{"compound": "H-covered Ru(0001) (1 ML, fcc sites)", "system": "reaction Ru(dmbd)(CO)3 → Ru(dmbd)(CO)2* + CO* (Ru(dmbd)(CO)3 = tricarbonyl(2,3-dimethylbutadiene)ruthenium), simulation cell cross-section 1.01 nm²", "method": "r²SCAN+rVV10", "remark": "the saddle may be that of another motion", "Ru–C separation at the saddle point for the bond that breaks [Å]": 3.03, "lower bound on the imaginary frequency along the reaction coordinate at the transition state [1/cm]": 34}
{"compound": "clean (110) facet of W", "system": "reaction C7H18NO2Si* → C3H8N* + C4H10O2Si* at a full inhibitor layer of (3-aminopropyl)triethoxysilane (bound by APTES → SiC7H18NO2* + C2H5O*; 1.3 per nm²), simulation cell cross-section 1.48 nm²", "method": "r²SCAN+rVV10", "Bader atomic charge of the N atom taking part in the reaction, at the transition state [e]": -1.14, "Bader atomic charge of the C atom taking part in the reaction, at the transition state [e]": -0.43, "Bader atomic charge of the Si atom taking part in the reaction, at the transition state [e]": 1.51}
{"compound": "amorphous HfO2 with 6.7 OH per nm²", "system": "reaction [C6H5O3P]H* + Hf(NMe2)4 → [C6H5O3P]Hf(NMe2)3* + HNMe2 (Hf(NMe2)4 = tetrakis(dimethylamido)hafnium) at a full inhibitor layer of phenylphosphonic acid (bound by PhPO3H2 + OH* → PC6H5O3* + H* + H2O; 3.3 per nm²), less one molecule per cell,, 1.19 nm² cell", "method": "r²SCAN+rVV10", "remark": "not checked against measurements; one patch of a glass that a learned potential made; the reference layer relaxed to a lower form", "E(adsorbed products) − E(separated reactants) [eV]": -2.10, "E(separated products) − E(separated reactants) [eV]": -1.91}
{"compound": "clean (111) facet of Cu", "system": "reaction TiBr4 → TiBr3* + Br* at a full inhibitor layer of butanethiol (bound by BuSH → C4H9S* + ½ H2; 6.1 per nm²), simulation cell cross-section 1.48 nm²", "method": "r²SCAN+rVV10", "remark": "an inhibitor lifts off the surface, over an unknown barrier; includes a rearrangement of the surface; the inhibitors move aside, over an unknown barrier", "Bader atomic charge of the Cu atom taking part in the reaction, at the transition state [e]": 0.18, "Bader atomic charge of the Ti atom taking part in the reaction, at the transition state [e]": 1.79, "Bader atomic charge of the Br atom taking part in the reaction, at the transition state [e]": -0.54}
{"compound": "amorphous SiO2 with 4.1 OH per nm²", "system": "tris(methylcyclopentadienyl)yttrium adsorbed, 1.45 nm² cell", "method": "ωB97M-V//r²SCAN+rVV10", "remark": "not checked against measurements; one patch of a glass that a learned potential made; the slab has a lower form", "adsorption energy of the intact molecule, negative when bound [eV]": -1.54}
{"compound": "clean (100)-oriented TiN surface", "system": "reaction [C6H6N]* + SiH3(NSi2H6) → NSi2H6* + [C6H6N]SiH3 at a full inhibitor layer of aniline (bound by aniline → C6H6N* + ½ H2; 4.5 per nm²), simulation cell cross-section 1.78 nm²", "method": "r²SCAN+rVV10", "remark": "other bonds change too", "Bader atomic charge of the Ti atom taking part in the reaction, at the transition state [e]": 1.93, "Bader atomic charge of the Si atom taking part in the reaction, at the transition state [e]": 2.92}
{"compound": "β-Si₃N₄(0001) (surface groups per nm²: 6.0 Si-H, 6.0 NH)", "system": "bis(cyclopentadienyl)ruthenium adsorbed, simulation cell cross-section 1.50 nm²", "method": "r²SCAN+rVV10", "change in the cell's dipole moment on adsorption (positive if its positive end points outward) [e Å]": 0.16, "zero-point correction to the adsorption energy, ΔE_ZPE [eV]": 0.03, "ΔS_ads^harm at 250 °C, 1 bar [J/(mol K)]": -166}